With r²SCAN, we obtain for Li8Be5(BO3)6 (P-1, no. 2) a B–O nearest-neighbor distance of 1.35 Å, a Be–O nearest-neighbor distance of 1.56 Å and a Li–O nearest-neighbor distance of 1.86 Å.